Simulation summary

| Compound | Space group | System | experiment | Method | Remark | Result |
|---|---|---|---|---|---|---|
| Na2ZnGeSe4 | Pc | - | - | optB88-vdW | - | electron effective mass 0.23 m_e |
| Ti4GaSnN2 | P-6m2 | - | - | MACE-MPA-0 (machine-learned potential) | - | bulk modulus 144 GPa |
| rock-salt YN | Fm-3m | +1.2% shear strain between [001] and [110] | unstrained YN (Fm-3m): band gap 1.5 eV | M08-HX | - | computed band gap 3.37 eV |
| CrGeS2 | R-3m | - | - | MACE-MPA-0 (machine-learned potential) | not the ground state; without LO-TO splitting | highest zone-center phonon 350 cm-1 |
| Ta4CoCuAl4 | Amm2 | - | - | r2SCAN+rVV10 | - | magnetic moment 0.16 μB/atom |
| AlInSSe2 | Cc | - | - | BEEF-vdW | - | volume 28.2 Å³/atom |
| TaAu3 | P4/nmm | - | - | r²SCAN | without LO-TO splitting | highest zone-center phonon 149 cm-1 |
| Cs2ZnSnTe4 | I-42m | - | - | r²SCAN | without LO-TO splitting | highest zone-center phonon 199 cm-1 |